crystal	symmetry	system	method	remark	result
CaRh2GeP	I4mm, no. 107	-	MS2	-	DOS within ~0.4 eV of E_F 0.446 states/eV per atom
YbCu4Al8	Immm, no. 71	neutral vacancy on the aluminum sublattice (VAl) (14-fold site), supercell of 26 atoms	PBEsol	doubtful: it relaxed to a cell whose proportions differ from the given one's by over 8%	DOS within ~0.4 eV of E_F 0.763 states/eV per atom
Pd9CuIn2	P4/mmm, no. 123	-	BEEF-vdW	-	DOS within ~0.4 eV of E_F 0.813 states/eV per atom
Sr2Ir3CuGa4	P-4m2	neutral B interstitial, 30-atom cell	r2SCAN	-	DOS within ~0.4 eV of E_F 0.443 states/eV per atom
Sr2Mg3GaSn4	P-4m2	neutral Sn vacancy (site 3 of 3), 30-atom cell	r2SCAN+SOC	-	DOS within ~0.4 eV of E_F 0.339 states/eV per atom
HfZr2TiSi8	Amm2, no. 38	-	PBEsol	-	DOS within ~0.4 eV of E_F 0.290 states/eV per atom; polycrystalline shear modulus in the Voigt-Reuss-Hill approximation 104.0 GPa; VRH Young's modulus 249.1 GPa; polycrystalline Poisson's ratio ν (Hill average) 0.197
Ge6Si5C3	Cm	neutral C-on-Ge antisite (site 3 of 6), 28-atom cell	GFN1-xTB (tight binding)	-	DOS within ~0.4 eV of E_F 0.090 states/eV per atom
Pd2AuCu2	Cmcm, no. 63	-	r2SCAN	-	DOS within ~0.4 eV of E_F 0.503 states/eV per atom; polycrystalline shear modulus in the Voigt-Reuss-Hill approximation 41.56 GPa; VRH Young's modulus 115.2 GPa; polycrystalline Poisson's ratio ν (Hill average) 0.386; aggregate compressional wave velocity V_P 4.206 km s⁻¹; polycrystalline transverse sound velocity 1.810 km s⁻¹